Compound; Space group; Theory; Heat of formation [eV atom⁻¹]
BaPdSi3; I-4m2, No. 119; DFT-r2SCAN; -0.39